DFT results

Crystal  System  Method  Remark  Result
decomposition of SiHCl* into SiCl* and H* over Si/Ti-terminated TiSi2(131) in the C54 phase (lattice constants ordered a < b < c)  -  r2SCAN+rVV10//rev-vdW-DF2  the same calculation in rev-vdW-DF2 missed its lab check; further bonds break past the saddle  transition-state energy relative to the adsorbed reactant 0.49 eV
reaction RuO(cymene)* → Ru(cymene)* + O* on Ru(10-15) precovered with 8.9 O per nm²  1.69 nm² cell, cymene: p-cymene  optB88-vdW//rev-vdW-DF2  the same calculation in rev-vdW-DF2 missed its lab check on clean surfaces' barriers; the layer rearranges into a higher form than its reference, and a lower one may exist; the layer has a lower arrangement that the search missed; the search may have missed a lower arrangement of the layer  transition-state energy relative to the adsorbed reactant 0.19 eV
reaction CH3CHCH2* → CH2CHCH2* + H* on Si-terminated IrSi(011) (axes b < a < c) precovered with 15.3 Si per nm²  1.57 nm² cell  optB88-vdW//rev-vdW-DF2  the same calculation in rev-vdW-DF2 missed its lab check on clean surfaces' barriers; the surface itself rearranges; the barrier may be too high, as the path starts above the reactants' lowest state; the layer is metastable  transition-state energy relative to the adsorbed reactant 1.63 eV
reaction Hf(NH3)Cp2* → Hf(NH3)(Cp)* + (Cp)* on Hf/N-terminated HfN(100)  -  RPBE//rev-vdW-DF2  the barrier may be far too high, as the path may not begin at the reactant's lowest pose  transition-state energy relative to the adsorbed reactant 0.34 eV
the reaction CHOH* → CH* + OH* on Al/Cu-terminated η2-CuAl(001) (axes b < c < a)  -  optB88-vdW//rev-vdW-DF2  the same calculation in rev-vdW-DF2 missed its lab check  transition-state energy relative to the adsorbed reactant 0.19 eV
reaction Cu(hfac)(cod)* → Cu(hfac)* + cod* on Al-terminated θ-CuAl2(001) precovered with 21.9 Cu per nm²  1.83 nm² cell, cod: 1,5-cyclooctadiene, hfac: hexafluoroacetylacetonate  rev-vdW-DF2  this method missed its lab check on clean surfaces' barriers; the surface itself rearranges; the layer rearranges into a lower form than its reference; an adsorbed state may be short-lived; it may split as it lands; the barrier may be far too high, as the path may not begin at the reactant's lowest pose; counts from the reactant's rearranged layer; the top may be too high, as its layer is in a higher form than the reactant's; the layer is metastable; only an estimate, as no saddle converged  transition-state energy relative to the adsorbed reactant 0.44 eV
reaction Ta((CH3)3CN)(N(CH3)2)2(NH2)* → Ta((CH3)3CN)(N(CH3)2)2* + NH2* on N-terminated ε-TaN(10-11)  -  optB88-vdW//rev-vdW-DF2  the same calculation in rev-vdW-DF2 missed its lab check; the barrier may be far too high, as the path may not begin at the reactant's lowest pose  transition-state energy relative to the adsorbed reactant 0.95 eV
CH3OH(ads) → CH3(ads) + OH(ads) on Cp-precovered Ir(211) (1.6 (Cp) per nm²)  1.82 nm² cell  rev-vdW-DF2  this method missed its lab check on clean surfaces' barriers  transition-state energy relative to the adsorbed reactant 1.48 eV; reverse activation barrier from the separately adsorbed products 2.56 eV; E_TS relative to the gas-phase reactant 0.68 eV
the reaction NiCl* → Ni* + Cl* on Al-terminated NiAl(100)  -  r2SCAN+rVV10//rev-vdW-DF2  the same calculation in rev-vdW-DF2 missed its lab check  transition-state energy relative to the adsorbed reactant 0.41 eV
reaction CoCp(CO)2* → Co(CO)2* + (Cp)* on Si-terminated CoSi2(111) precovered with 3.4 (Cp) per nm²  1.49 nm² cell  rev-vdW-DF2  this method missed its lab check on clean surfaces' barriers; the barrier may be far too high, as the path may not begin at the reactant's lowest pose; the layer rearranges into a higher form than its reference, and a lower one may exist; the search may have missed a lower arrangement of the layer; DFT didn't follow the whole path  transition-state energy relative to the adsorbed reactant 1.96 eV; E_TS relative to the gas-phase reactant 1.31 eV
AlH3Cl(ads) → AlH3(ads) + Cl(ads) on Al-terminated Ni2Al3(10-11)  -  optB88-vdW//rev-vdW-DF2  the same calculation in rev-vdW-DF2 missed its lab check  transition-state energy relative to the adsorbed reactant 0.29 eV
the reaction AlCpI2* → AlI2* + (Cp)* on Al/Rh-terminated RhAl(110)  -  optB88-vdW//rev-vdW-DF2  the same calculation in rev-vdW-DF2 missed its lab check; an adsorbate's ring lies on the surface, and has nearly left its metal; the barrier may be far too high, as the path may not begin at the reactant's lowest pose; only an estimate, as no saddle converged  transition-state energy relative to the adsorbed reactant 0.33 eV
dissociation of adsorbed SiHCl3 into adsorbed SiHCl2 and Cl on I-covered, Si-terminated tetragonal MoSi2(112) (5.6 I nm⁻²)  1.24 nm² cell  optB88-vdW//rev-vdW-DF2  the same calculation in rev-vdW-DF2 missed its lab check on clean surfaces' barriers; the surface itself rearranges; the barrier may be too high, as the path starts above the reactants' lowest state; the layer rearranges into a higher form than its reference, and a lower one may exist; the search may have missed a lower arrangement of the layer  transition-state energy relative to the adsorbed reactant 1.72 eV
HCOOH* → COOH* + H* on Cp-precovered Mo(321) (2.4 Cp/nm²)  1.67 nm² cell  RPBE//rev-vdW-DF2  the layer has a lower arrangement that the search missed; the barrier may be far too high, as the path may not begin at the reactant's lowest pose  transition-state energy relative to the adsorbed reactant 0.56 eV; reverse activation barrier from the separately adsorbed products 0.98 eV
the reaction AlH(CH3)2* → AlH(CH3)* + CH3* on Al-terminated Al3Ti(110) precovered with 10.0 Cl per nm²  1.4 nm² cell  optB88-vdW//rev-vdW-DF2  the same calculation in rev-vdW-DF2 missed its lab check on clean surfaces' barriers; the surface itself rearranges; an adsorbed state may be short-lived; the layer has a lower arrangement that the search missed; may include a further rebuilding of the surface; only an estimate, as no saddle converged  transition-state energy relative to the adsorbed reactant 1.10 eV
ZrHI3(ads) → ZrI3(ads) + H(ads) on Al-terminated D023-ZrAl3(110)  -  rev-vdW-DF2  this method missed its lab check  transition-state energy relative to the adsorbed reactant 0.52 eV
the reaction TiBr4* → TiBr3* + Br* on Al-terminated γ-TiAl(110) precovered with 17.5 Al per nm²  1.37 nm² cell  optB88-vdW//rev-vdW-DF2  the same calculation in rev-vdW-DF2 missed its lab check on clean surfaces' barriers  transition-state energy relative to the adsorbed reactant 0.15 eV; E_TS relative to the gas-phase reactant -1.54 eV; TS energy shift, covered minus clean surface, gas-referenced 0.51 eV
reaction Pt(CH3)3(Cp)* → Pt(CH3)3* + (Cp)* on Si-terminated PtSi(011) (axes b < a < c) precovered with 3.8 N(CH3)2 per nm²  1.58 nm² cell  RPBE//rev-vdW-DF2  DFT didn't follow the whole path; the reactant is unbound in this method, so this means little  transition-state energy relative to the adsorbed reactant 2.36 eV
reaction Hf(CH3O)(MeCp)(CH3)* → Hf(CH3O)(MeCp)* + CH3* on Si-terminated HfSi(210) (axes b < c < a)  -  rev-vdW-DF2  this method missed its lab check  transition-state energy relative to the adsorbed reactant 0.90 eV
the reaction WOCl4* → WOCl3* + Cl* on Si-terminated tetragonal WSi2(112) precovered with 6.4 Cl per nm²  1.24 nm² cell  RPBE//rev-vdW-DF2  the surface itself rearranges; the layer has a lower arrangement that the search missed; may include a further rebuilding of the surface; only an estimate, as no saddle converged; the reactant is unbound in this method, so this means little  transition-state energy relative to the adsorbed reactant 0.84 eV
RhCl3(ads) → RhCl2(ads) + Cl(ads) on Rh(111) at a CO precoverage of 9.9 nm⁻²  1.01 nm² cell  optB88-vdW//rev-vdW-DF2  the same calculation in rev-vdW-DF2 missed its lab check on clean surfaces' barriers  transition-state energy relative to the adsorbed reactant 0.38 eV; E_TS relative to the gas-phase reactant -1.32 eV
elementary step CpAl(N(CH3)2)2* → CpAl(N(CH3)2)* + N(CH3)2* over IrAl(110) with mixed Al/Ir termination  -  rev-vdW-DF2  this method missed its lab check; an adsorbate's ring lies on the surface, and has nearly left its metal  transition-state energy relative to the adsorbed reactant 1.11 eV
scission of surface-bound Ti(CH3)Cl2 into surface-bound TiCl2 and CH3 on the Si/Ti termination of Ti5Si3(0001)  -  RPBE//rev-vdW-DF2  the program warned about an electronic state  transition-state energy relative to the adsorbed reactant 0.71 eV
surface reaction CH2CCHCO_ads → CHCCHCO_ads + H_ads on RuAl(110), Al/Ru termination  -  RPBE//rev-vdW-DF2  -  transition-state energy relative to the adsorbed reactant 0.10 eV